Calculated properties

DFT (LDA) gives a perovskite (BaTiO3)_8 cell with 1 O missing and Al occupying 2 of the Ti positions (lowest arrangement found, stress-free, space group P4mm, pseudocubic axes a ≤ b ≤ c, single domain at 0 K and fixed strain) (remark: the same calculation in r2SCAN+rVV10 missed its lab check; the cell is polar, so this may be a frozen ferroelectric's response) an isotropic average of the static dielectric tensor of 73.0, a static dielectric constant along a of 92.5, a static dielectric constant along b of 92.5 and a static relative permittivity along the c axis of 33.8.
DFT (LDA) gives Y-doped polar orthorhombic ZrO2 (Pca2₁) with Y on 6.25% of cation sites and charge-compensating vacancies on 1.56% of O sites ((111) film, +1% biaxial strain, one Zr30Y2O63 SQS) (remark: not checked against measurements) an εr^S (static, mean) of 26.5, an εzz^S (static, z along the film normal) of 26.3, an ε∞ (mean) of 5.40, an εaa(0) at fixed strain, a being the long axis of 21.8, a static relative permittivity εr along the b axis at constant strain of 27.7 and an ε33^S (static, polar axis c) of 30.1.
DFT (LDA) predicts that rutile TiO2 with 4 Ga for Ti and 2 O vacancies in 8 formula units (lowest arrangement found, stress-free, space group P1, the ideal rutile cell's axes a ≤ b, single domain at 0 K and fixed strain) (remark: the same calculation in r2SCAN+rVV10 missed its lab check; the rutile cell is probably only metastable; undoped rutile TiO2 comes out much too soft) has an isotropic average of the static dielectric tensor of 27.8, a static dielectric constant along a of 30.2, a static dielectric constant along b of 30.5 and a static relative permittivity along the c axis of 22.5.
DFT-r2SCAN predicts that P42/nmc HfO2 containing 6.25 cation% La, 6.25 cation% Al and compensating vacancies on 3.12% of O sites (cell and ions relaxed to zero stress, single Hf28La2Al2O62 SQS cell) (remark: the same calculation in r2SCAN+rVV10 missed its lab check; the tetragonal cell is distorted, and is tetragonal only on average) has an εr^S (static, mean) of 26.4, a minimum principal static dielectric constant (clamped, constant strain) of 24.3, an intermediate principal static κ at fixed strain of 26.7 and a largest principal low-frequency dielectric constant, clamped (fixed strain) of 28.2.
DFT-PBEsol gives Pb-doped polar orthorhombic Hf0.5Zr0.5O2 (Pca2₁) with Pb on 6.25% of cation sites and charge-compensating vacancies on 3.12% of O sites (cell and ions relaxed to zero stress, single Hf15Zr15Pb2O62 SQS cell) an εr^S (static, mean) of 25.2, an εaa(0) at fixed strain, a being the long axis of 23.0, a static relative permittivity εr along the b axis at constant strain of 26.0 and an ε33^S (static, polar axis c) of 26.6.
DFT (LDA) predicts that Sc-doped monoclinic Hf0.5Zr0.5O2 (P21/c) with Sc on 6.25% of cation sites and charge-compensating vacancies on 1.56% of O sites (polar-phase (001) in-plane lattice, ε∥ = +1%, this phase in its lowest-energy epitaxial orientation, single quasirandom Hf15Zr15Sc2O63 supercell) (remark: not checked against measurements) has an εr^S (static, mean) of 18.7, a static ε^S33 in the film frame, long axis along the normal and twofold axis in the plane of 15.6, an ε∞ (mean) of 5.11, a minimum principal static dielectric constant (clamped, constant strain) of 15.4, an intermediate principal static κ at fixed strain of 20.0 and a largest principal low-frequency dielectric constant, clamped (fixed strain) of 20.7.
r2SCAN+rVV10 predicts that t-ZrO2:Nd (P42/nmc) with 18.8% Nd on the cation sublattice and 4.69% charge-compensating V_O on the O sublattice (cell and ions relaxed to zero stress, single Zr26Nd6O61 SQS cell) (remark: this method missed its lab check; the tetragonal cell is distorted, and is tetragonal only on average; nearer to cubic than to tetragonal) has an εr^S (static, mean) of 33.4, a minimum principal static dielectric constant (clamped, constant strain) of 28.2, an intermediate principal static κ at fixed strain of 32.5 and a largest principal low-frequency dielectric constant, clamped (fixed strain) of 39.5.
DFT-PBEsol gives a (111) SrTiO3/CaHfO3 perovskite SL (1 and 1 cation planes in turn, stress-free, space group Pc, pseudocubic axes a ≤ b ≤ c, single domain at 0 K and fixed strain) (remark: the same calculation in r2SCAN+rVV10 missed its lab check; the cell is polar, so this may be a frozen ferroelectric's response; omits the quantum motion that keeps real SrTiO3 non-polar) an isotropic average of the static dielectric tensor of 52.8, an out-of-plane static dielectric constant of 51.8, a static dielectric constant along a of 57.1, a static dielectric constant along b of 50.6 and a static relative permittivity along the c axis of 50.6.
r2SCAN+rVV10 predicts that monoclinic (P21/c) ZrO2 with Ge on 6.25% of the cation sites (clamped to the polar phase's (111) plane at -1% biaxial strain, in its own lowest orientation, one quasi-random Zr30Ge2O64 cell) (remark: not checked against measurements; the monoclinic phase is strongly distorted) has an εr^S (static, mean) of 24.1, a static permittivity normal to the film at fixed strain, with its long axis at about 55° to the film's normal, its twofold axis at about 55° to the film's normal and the normal within its acute angle of 21.6, an ε∞ (mean) of 4.84, a minimum principal static dielectric constant (clamped, constant strain) of 16.9, an intermediate principal static κ at fixed strain of 23.4 and a largest principal low-frequency dielectric constant, clamped (fixed strain) of 32.1.
DFT-HSE06 gives the monoclinic P21/c phase of Hf0.5Zr0.5O2 with 12.5% substitutional Mo on the cation sublattice, compensated by vacancies on 6.25% of the same sublattice (cell and ions relaxed to zero stress, single Zr14Hf12Mo4O64 SQS cell) an εr^S (static, mean) of 20.1, a minimum principal static dielectric constant (clamped, constant strain) of 16.8, an intermediate principal static κ at fixed strain of 20.5 and a largest principal low-frequency dielectric constant, clamped (fixed strain) of 23.1.
r2SCAN+rVV10 with PBEsol's Born charges and ε∞ gives anatase TiO2 ((100) film at -2% biaxial strain, space group Imma, the ideal anatase cell's axes, single domain at 0 K and fixed strain) (remark: this method missed its lab check) an isotropic average of the static dielectric tensor of 47.2, an out-of-plane static κ of 75.3, a static dielectric constant along a of 75.3, a static dielectric constant along b of 41.5 and a static relative permittivity along the c axis of 24.8.
DFT (LDA) predicts that a rutile TiO2 supercell (16 formula units) with 1 Te substituting for Ti (stress-free, space group Fmm2, the ideal rutile cell's axes a ≤ b, single domain at 0 K and fixed strain) (remark: the same calculation in r2SCAN+rVV10 missed its lab check; a very soft mode makes the permittivity uncertain along one axis; functionals disagree on how polar it is; undoped rutile TiO2 comes out much too soft) has an isotropic average of the static dielectric tensor of 460, a static dielectric constant along a of 338, a static dielectric constant along b of 338 and a static relative permittivity along the c axis of 700.
DFT-PBEsol gives polar orthorhombic (Pca21) HfO2 ((111) film at +2% biaxial strain) (remark: not checked against measurements) an εr^S (static, mean) of 24.7, an εzz^S (static, z along the film normal) of 22.9, an ε∞ (mean) of 5.13, an εaa(0) at fixed strain, a being the long axis of 21.2, a static relative permittivity εr along the b axis at constant strain of 27.6 and an ε33^S (static, polar axis c) of 25.2.
DFT-HSE06 gives the P21/c monoclinic phase of ZrO2 with Lu dopants on 6.25% of cation sites and Ta co-dopants on 6.25% (cell and ions relaxed to zero stress, single Zr28Lu2Ta2O64 SQS cell) an εr^S (static, mean) of 19.5, a minimum principal static dielectric constant (clamped, constant strain) of 16.3, an intermediate principal static κ at fixed strain of 20.3 and a largest principal low-frequency dielectric constant, clamped (fixed strain) of 22.0.
r2SCAN+rVV10 with PBEsol's Born charges and ε∞ predicts that rock-salt MgO with 4 Be for Mg in 16 formula units (one quasi-random cell, (001) film at 0% biaxial strain, space group P1, pseudocubic axes a ≤ b, single domain at 0 K and fixed strain) (remark: this method missed its lab check; r2SCAN+rVV10 misses the rise in permittivity seen in real (Be,Mg)O films) has an isotropic average of the static dielectric tensor of 9.60, an out-of-plane static κ of 9.92, a static dielectric constant along a of 9.22, a static dielectric constant along b of 9.63 and a static relative permittivity along the c axis of 9.95.
r2SCAN+rVV10 predicts that tetragonal (P42/nmc) ZrO2 with Ba on 3.12% of the cation sites and compensating vacancies on 1.56% of the O sites (clamped to the polar phase's (111) plane at +2% biaxial strain, in its own lowest orientation, one quasi-random Zr31BaO63 cell) (remark: this method missed its lab check; the tetragonal cell is distorted, and is tetragonal only on average) has an εr^S (static, mean) of 37.2, a clamped static out-of-plane κ for a fourfold axis about 55° to the film normal of 28.8, a minimum principal static dielectric constant (clamped, constant strain) of 23.3, an intermediate principal static κ at fixed strain of 32.1 and a largest principal low-frequency dielectric constant, clamped (fixed strain) of 56.3.
DFT-r2SCAN gives t-ZrO2:Ga (P42/nmc) with 6.25% Ga on the cation sublattice and 1.56% charge-compensating V_O on the O sublattice (polar-phase (001) in-plane lattice, ε∥ = -1%, this phase in its lowest-energy epitaxial orientation, single quasirandom Zr30Ga2O63 supercell) (remark: the same calculation in r2SCAN+rVV10 missed its lab check) an εr^S (static, mean) of 42.0, an ε⊥ at constant strain (4-fold axis in-plane) of 56.0, a minimum principal static dielectric constant (clamped, constant strain) of 18.8, an intermediate principal static κ at fixed strain of 51.1 and a largest principal low-frequency dielectric constant, clamped (fixed strain) of 56.2.
DFT-HSE06 gives polar orthorhombic (Pca21) HfO2 with Tm on 12.5% of the cation sites and compensating vacancies on 3.12% of the O sites (stress-free, one quasi-random Hf28Tm4O62 cell) an εr^S (static, mean) of 21.6, an εaa(0) at fixed strain, a being the long axis of 18.6, a static relative permittivity εr along the b axis at constant strain of 21.8 and an ε33^S (static, polar axis c) of 24.4.
DFT-PBEsol gives rutile-phase TiO2 containing 1 Ba in place of Ti and 2 F in place of O per 16 formula units (lowest-energy ordering found, stress-free lattice, symmetry P1, ideal rutile axes chosen so that a ≤ b, single domain, mechanically clamped response at 0 K) (remark: the same calculation in r2SCAN+rVV10 missed its lab check; the rutile cell is partly reconstructed; the rutile cell can't hold a distortion that may lower it; the cell is polar, so this may be a frozen ferroelectric's response; undoped rutile TiO2 comes out much too soft) an isotropic average of the static dielectric tensor of 112, a static dielectric constant along a of 82.9, a static dielectric constant along b of 67.3 and a static relative permittivity along the c axis of 186.
DFT (LDA) predicts that Gd-doped monoclinic HfO2 (P21/c) with Gd on 6.25% of cation sites and charge-compensating vacancies on 1.56% of O sites (polar-phase (001) in-plane lattice, ε∥ = 0%, this phase in its lowest-energy epitaxial orientation, single quasirandom Hf30Gd2O63 supercell) (remark: not checked against measurements) has an εr^S (static, mean) of 17.2, a static ε^S33 in the film frame, long axis along the normal and twofold axis in the plane of 14.6, an ε∞ (mean) of 4.94, a minimum principal static dielectric constant (clamped, constant strain) of 14.3, an intermediate principal static κ at fixed strain of 18.2 and a largest principal low-frequency dielectric constant, clamped (fixed strain) of 19.0.
DFT (LDA) gives tetragonal (P42/nmc) ZrO2 with N on 3.12% of the anion sites and compensating vacancies on 1.56% of the O sites (clamped to the polar phase's (001) plane at -2% biaxial strain, in its own lowest orientation, Zr32O61N2 cell) (remark: the same calculation in r2SCAN+rVV10 missed its lab check) an εr^S (static, mean) of 37.0, an out-of-plane static dielectric constant at fixed strain, with the fourfold axis along the film normal of 21.4, a minimum principal static dielectric constant (clamped, constant strain) of 21.4, an intermediate principal static κ at fixed strain of 40.8 and a largest principal low-frequency dielectric constant, clamped (fixed strain) of 48.9.
DFT-PBEsol gives the monoclinic P21/c phase of ZrO2 with 12.5% substitutional Ta on the cation sublattice, compensated by vacancies on 3.12% of the same sublattice (cell and ions relaxed to zero stress, single Zr27Ta4O64 SQS cell) an εr^S (static, mean) of 21.2, a minimum principal static dielectric constant (clamped, constant strain) of 17.4, an intermediate principal static κ at fixed strain of 22.3 and a largest principal low-frequency dielectric constant, clamped (fixed strain) of 24.0.
r2SCAN+rVV10 gives Sc-doped monoclinic ZrO2 (P21/c) with Sc on 6.25% of cation sites and charge-compensating vacancies on 1.56% of O sites (polar-phase (001) in-plane lattice, ε∥ = -1%, this phase in its lowest-energy epitaxial orientation, single quasirandom Zr30Sc2O63 supercell) (remark: not checked against measurements) an εr^S (static, mean) of 18.8, a static ε^S33 in the film frame, long axis along the normal and twofold axis in the plane of 16.1, an ε∞ (mean) of 4.86, a minimum principal static dielectric constant (clamped, constant strain) of 15.9, an intermediate principal static κ at fixed strain of 20.0 and a largest principal low-frequency dielectric constant, clamped (fixed strain) of 20.6.
r2SCAN+rVV10 with PBEsol's Born charges and ε∞ gives perovskite (SrTiO3)_8 containing 1 substitutional Si at Ti positions (unstressed R-3 cell, pseudocubic setting a ≤ b ≤ c, monodomain, constant strain, 0 K) (remark: this method missed its lab check; functionals disagree over twofold along one direction; omits the quantum motion that keeps real SrTiO3 non-polar) an isotropic average of the static dielectric tensor of 337, a static dielectric constant along a of 337, a static dielectric constant along b of 337 and a static relative permittivity along the c axis of 337.
DFT (LDA) gives t-Hf0.5Zr0.5O2:La (P42/nmc) with 12.5% La on the cation sublattice and 3.12% charge-compensating V_O on the O sublattice (polar-phase (111) in-plane lattice, ε∥ = 0%, this phase in its lowest-energy epitaxial orientation, single quasirandom Hf14Zr14La4O62 supercell) (remark: the same calculation in r2SCAN+rVV10 missed its lab check; the tetragonal cell is distorted, and is tetragonal only on average) an εr^S (static, mean) of 29.7, a clamped static out-of-plane κ for a fourfold axis about 55° to the film normal of 30.1, a minimum principal static dielectric constant (clamped, constant strain) of 26.4, an intermediate principal static κ at fixed strain of 29.1 and a largest principal low-frequency dielectric constant, clamped (fixed strain) of 33.5.
r2SCAN+rVV10 predicts that Ba-doped polar orthorhombic ZrO2 (Pca2₁) with Ba on 6.25% of cation sites and charge-compensating vacancies on 3.12% of O sites (cell and ions relaxed to zero stress, single Zr30Ba2O62 SQS cell) has an εr^S (static, mean) of 25.9, an εaa(0) at fixed strain, a being the long axis of 22.7, a static relative permittivity εr along the b axis at constant strain of 25.7 and an ε33^S (static, polar axis c) of 29.1.
r2SCAN+rVV10 with PBEsol's Born charges and ε∞ predicts that a (110) SrTiO3/BaTiO3 perovskite SL (1 and 1 cation planes in turn, stress-free, space group Pm, pseudocubic axes a ≤ b, single domain at 0 K and fixed strain) (remark: this method missed its lab check; the cell is polar, so this may be a frozen ferroelectric's response; omits the quantum motion that keeps real SrTiO3 non-polar) has an isotropic average of the static dielectric tensor of 158, an out-of-plane static dielectric constant of 62.8, a static dielectric constant along a of 82.7, a static dielectric constant along b of 82.7 and a static relative permittivity along the c axis of 310.
DFT-PBEsol predicts that rutile TiO2 with 1 Ga for Ti and 1 V for Ti in 8 formula units (lowest arrangement found, stress-free, space group P1, the ideal rutile cell's axes a ≤ b, single domain at 0 K and fixed strain) (remark: the same calculation in r2SCAN+rVV10 missed its lab check; the cell is polar, so this may be a frozen ferroelectric's response; undoped rutile TiO2 comes out much too soft) has an isotropic average of the static dielectric tensor of 65.4, a static dielectric constant along a of 57.8, a static dielectric constant along b of 64.0 and a static relative permittivity along the c axis of 74.6.
DFT-PBEsol gives polar orthorhombic (Pca21) ZrO2 with Al on 6.25% of the cation sites and Ta on 6.25% of the cation sites (cell and ions relaxed to zero stress, single Zr28Al2Ta2O64 SQS cell) an εr^S (static, mean) of 27.0, an εaa(0) at fixed strain, a being the long axis of 21.9, a static relative permittivity εr along the b axis at constant strain of 29.5 and an ε33^S (static, polar axis c) of 29.7.
DFT-HSE06 predicts that tetragonal P42/nmc Hf0.5Zr0.5O2 with Gd and Ta substituting 3.12% and 3.12% of the cations, respectively (cell and ions relaxed to zero stress, single Hf15Zr15GdTaO64 SQS cell) (remark: the same calculation in r2SCAN+rVV10 missed its lab check; the cell is held, and may deform if free; functionals disagree widely) has an εr^S (static, mean) of 83.7, a minimum principal static dielectric constant (clamped, constant strain) of 18.8, an intermediate principal static κ at fixed strain of 105.9 and a largest principal low-frequency dielectric constant, clamped (fixed strain) of 126.4.
DFT (LDA) predicts that t-ZrO2 (P42/nmc) (coherent with the (101) plane of the polar phase at +3% biaxial strain, in its own most stable orientation) (remark: the same calculation in r2SCAN+rVV10 missed its lab check; the tetragonal cell is distorted, and is tetragonal only on average) has an εr^S (static, mean) of 30.4, a clamped static out-of-plane κ for a fourfold axis about 45° to the film normal of 25.7, a minimum principal static dielectric constant (clamped, constant strain) of 20.7, an intermediate principal static κ at fixed strain of 33.1 and a largest principal low-frequency dielectric constant, clamped (fixed strain) of 37.6.
DFT-PBEsol predicts that Al-doped polar orthorhombic HfO2 (Pca2₁) with Al on 6.25% of cation sites and charge-compensating vacancies on 1.56% of O sites ((111) film, -2% biaxial strain, one Hf30Al2O63 SQS) (remark: not checked against measurements; the polar phase is strongly distorted) has an εr^S (static, mean) of 27.6, an εzz^S (static, z along the film normal) of 25.4, an ε∞ (mean) of 5.00, an εaa(0) at fixed strain, a being the long axis of 19.7, a static relative permittivity εr along the b axis at constant strain of 31.0 and an ε33^S (static, polar axis c) of 32.1.